DFT results

* a-Ga-Zn-O (cation ratio Ga:Zn = 2:1), Zn atom (bonded to 4 O; 3.87 Å from the defect) at interstitial H (charge -1; as H on metal; nearest metals Ga at 1.5 Å, Zn at 2.2 Å, Ga at 2.7 Å, Ga at 3.2 Å and Zn at 3.7 Å): LAK on r²SCAN geometries (remark: such values missed their lab check; a learned potential made the glass; usually not the lowest form at this charge) quadrupole coupling C_Q of ⁶⁷Zn 34.2 MHz
* a-InGaZnO (In:Ga:Zn = 2:1:3), In atom (bonded to 4 O; 3.59 Å from the defect) at an O vacancy holding one H (charge +1; as H on metal; the missing O was bonded to 3 In; nearest metals In at 2.1 Å, In at 2.2 Å, In at 2.6 Å, Ga at 2.7 Å and Ga at 3.2 Å): DFT (r2SCAN) (remark: not checked against measurements; a learned potential made the glass; without the cell's charged background, about 0.2 eV higher per unit of positive charge; with the core hole its sign may differ) initial-state In 1s binding-energy shift (relative to its element's mean in the defect-free film) 0.12 eV, initial-state In 1s binding-energy shift (relative to the same atom without the defect) 0.05 eV
* reaction Ru(tmm)(CO)3* → Ru(tmm)(CO)2* + CO* on Al-terminated RuAl(100) precovered with 3.1 CH3CH(CH2)CH3 per nm², 1.61 nm² cell, tmm: trimethylenemethane: RPBE//rev-vdW-DF2 energy of the transition state less that on the clean surface, both relative to the gas 1.88 eV
* the reactant complex of the gas-phase ligand exchange Rh(Me-amd)(CO)2 + Al(CH3)3 → Rh(CH3)(CO)2 + Al(Me-amd)(CH3)2, singlet; Me-amd: N,N'-dimethylacetamidinate: ωB97M-V//ωB97X-D3(BJ) (remark: not checked against measurements) enthalpy at 298 K relative to the separated reactants -102.4 kJ/mol
* near-interface oxygen vacancy in a-La2O3/a-HfO2, 3.2 Å into the amorphous HfO2 from interface 2, at a site bonded to 3 Hf: hybrid DFT (HSE06) (remark: one site in one model; the glass itself may hold the carrier; this method missed its lab check) transition level above valence band of amorphous La2O3 (0/-1) 4.04 eV, transition level below conduction band of amorphous La2O3 (0/-1) 0.68 eV, transition level above valence band of amorphous HfO2 (0/-1) 4.79 eV, transition level below conduction band of amorphous HfO2 (0/-1) 0.76 eV, transition level above valence band of amorphous La2O3 (-1/-2) 4.20 eV, transition level below conduction band of amorphous La2O3 (-1/-2) 0.52 eV
* monoclinic HfO2, (N_O–Ca_Hf) defect complex, charge -2, spin 1/2, on the O site with 4 Hf at a mean 2.20 Å, about C1 symmetry, nucleus: Ca with 6 O at 2.18 to 2.36 Å and 1 N at 2.48 Å, part of the defect, 2.48 Å from the atom with the most spin: r²SCAN on HSE06 geometries (remark: the isotropic part lacks core polarization) isotropic ⁴³Ca hyperfine coupling a -7.25 MHz, axial ⁴³Ca hyperfine coupling b (A∥ = a + 2b) -2.76 MHz
* TiN(001)–amorphous Ta2O5–TiN(001) junction with O added at an areal density of 5.2 nm⁻², Ta atom (bonded to 1 N at 1.88 Å and 4 O at 1.90 to 2.04 Å; bonded to the added N; 3.8 Å into the amorphous Ta2O5 from the electrode's outer plane) at N on O's site (2.0 Å into the amorphous Ta2O5 from the electrode's outer plane) in a stack: r²SCAN ΔSCF (remark: atoms' shifts narrowly missed their lab check; one small model of the interface; the shift's zero is unsure by a few tenths of an eV) core-level Ta 4f binding-energy shift (relative to the mean line 3 to 5.5 Å from the metal in the amorphous Ta2O5 without the defect) -0.74 eV
* BN [F-43m], B_N center, charge +4: DFT (r2SCAN) (remark: such values missed their lab check) initial-state N 1s binding-energy shift from the perfect crystal (mean over 3 atoms 2.0 Å from the defect's centre) 3.98 eV, initial-state N 1s binding-energy shift from the perfect crystal (mean over 2 atoms 2.6 Å from the defect's centre) 2.62 eV, initial-state N 1s binding-energy shift from the perfect crystal (mean over 3 atoms 3.1 Å from the defect's centre) 2.49 eV
* sphalerite SeZn, Ge_Zn center, neutral, 1e20 defects/cm³: r²SCAN + T-matrix and Boltzmann transport (remark: this method missed its lab check) reduction of the lattice thermal conductivity at 300 K 44 %, added thermal resistivity at 300 K 44 m K/kW
* a-InGaZnO (In:Ga:Zn = 4:2:3), Zn atom (neighbours O at 1.91, 1.97, 1.99 and 2.00 Å; nearest metal Ga at 2.97 Å; 3.87 Å from the defect) at an O vacancy holding one H (charge 0; as H on metal; the missing O was bonded to 1 In, 1 Ga and 1 Zn; nearest metals Ga at 2.1 Å, Zn at 2.2 Å, In at 2.5 Å, Zn at 3.0 Å and Zn at 3.5 Å): DFT (r2SCAN) (remark: a learned potential made the glass; it may ionize in a larger cell; this form is never the stable one in HSE06) net s spin on the atom (in its PAW sphere) 0.004 electrons, net p spin on the atom (in its PAW sphere) 0.004 electrons, net d spin on the atom (in its PAW sphere) 0.002 electrons
* (10-10)-plane 180° domain wall of wz-CuI, the zigzag inversion boundary IDB*, at +3% biaxial strain across the polar axis: r²SCAN+rVV10 (remark: not checked against measurements; the functionals may have ended in unlike forms of the wall) wall energy 34.6 mJ/m²
* α-cristobalite SiO2(101) with a surface NH2 density of 4.9 nm⁻², Cl atom (no bond to the surface; accepting 3 H bonds from N) of reacted HCl (split into Cl (with no bond to the surface) and H (on N)), coverage 0.61 per nm²: HSE06 ΔSCF on r²SCAN+rVV10 geometries (remark: not checked against measurements; one of several forms of this termination; the surface is metastable, as it has a lower form; other products may be lower) core-level Cl 2p3/2 binding-energy shift (relative to Cl bonded to H in gaseous HCl) -6.11 eV